Simulation summary

1. LiRhSe2 in P-3m1: r2SCAN meta-GGA valence-band separation Ev1 − Ev2 0.42 eV
2. C14H11FN2O3 in Cc: r2SCAN+rVV10 valence-band separation Ev1 − Ev2 0.00 eV
3. CdNaFrS2 in I-4m2: r2SCAN+rVV10 valence-band separation Ev1 − Ev2 0.07 eV
4. Rb2TeBr2Cl4 in I4/m: r2SCAN+rVV10 valence-band separation Ev1 − Ev2 1.13 eV